Computed values

LiSr2TcO6 (P2_1/c, monoclinic) by DFT-r2SCAN → average Bader charge of Li 0.91 e, average Bader charge of Sr 1.65 e, average Bader charge of Tc 2.71 e, average Bader charge of O -1.15 e
Sc5Ir4Zn (P4/mmm) by DFT-r2SCAN → shear modulus G 78.6 GPa, modulus of elasticity 200 GPa, Poisson's ratio σ 0.27, crystallographic density D_x 10.4 g/cm³, bulk modulus 148 GPa, A_U 0.09